Computed values

formula & case & functional & remark & result \\
\hline
oxidation by aqueous H$_2$O$_2$ of the Ge–H bond in SiGe modeled as a GeH(SiH$_3$)F–H cluster & explicit solvation by 3 extra waters, 1 molar etchant, oxidation in more than one elementary step & ωB97M-V/C-PCM//B3LYP-D4 & this method missed its lab check & Gibbs energy of the reactant complex relative to the separated reactants (25 °C) 23.0 kJ/mol; Gibbs energy of the intermediate relative to the separated reactants (adduct, 25 °C) 73.0 kJ/mol; Gibbs energy of the product complex relative to the separated reactants (25 °C) -358.1 kJ/mol \\
the product complex of the gas-phase ligand exchange GaF3 + Al(CH3)3 → Ga(CH3)F2 + Al(CH3)2F & singlet & PW6B95-D3(BJ)//ωB97X-D3(BJ) & not checked against measurements & enthalpy at 298 K relative to the separated reactants -320.8 kJ/mol \\